Computed values

A C atom (in C5H13AlO; bonded to 3 H and C; one of 2 alike) of reacted AlMe2(OiPr) (inserted into a surface Si-O bond) on dried amorphous SiO2, with strained, exposed Si and 1.4 free OH per nm² (coverage 0.69 per nm²) was studied in PBEsol ΔSCF on r2SCAN+rVV10 geometries (remark: its lab check passed, but had no case like this; one small patch, and a learned potential made the glass; the surface is metastable, as it has a lower form; other products may be lower), where its C 1s XPS peak position on a binding-energy scale zeroed at the adsorbate-free surface's vacuum level and calibrated with one measured line equals 291.13 eV.